First-principles data

r²SCAN + T-matrix and Boltzmann transport gives P at the O position in zinc indium gallium oxide ZnInGaO4 (R3m) (ordered model, off-center P at the O site with 3 Ga and 1 Zn neighbors, q = +1, defect density 1e20 cm⁻³, without phonon-carrier scattering) (remark: this method missed its lab check on dopants that give free carriers; the defect's scattering is probably a little low; the real, disordered material conducts heat much less well) an average phonon-defect relaxation rate 1/τ at 0.5 THz, force-constant change only of 0.051 ns⁻¹ and an average phonon-defect relaxation rate 1/τ at 1 THz, force-constant change only of 0.95 ns⁻¹.